First-principles data

compound, case, theory, remark, activation barrier relative to the adsorbed reactant [eV]
the reaction Mo((CH3)3CN)2(N(CH3)2)2* → Mo((CH3)3CN)(N(CH3)2)2* + (CH3)3CN* on Mo(321) precovered with 7.8 O per nm², 1.67 nm² cell, optB88-vdW//rev-vdW-DF2, "the same calculation in rev-vdW-DF2 missed its lab check on clean surfaces' barriers; the layer rearranges into a higher form than its reference, and a lower one may exist; it may split as it lands", 0.51